NaHg2O2I (space group P6222)
functional: Boltzmann equation in r2SCAN
mean lattice thermal conductivity at 300 K by the Boltzmann equation in r2SCAN: 2.44 W/(m K)

Cd7Te6Br2 (space group P-4m2)
functional: r2SCAN+rVV10, averaged at 300 K
mean hole mass: 0.75 mₑ

YAuSn (space group P63mc, No. 186)
functional: r2SCAN, from the Fermi surface
mean plasma frequency: 1.54 eV

BiCl3 (space group Cmcm)
functional: r2SCAN+D4
density: 5.15 g/cm³
experiment: BiCl3 (Pna21): density = 4.75 g/cm³ (printed as specific gravity)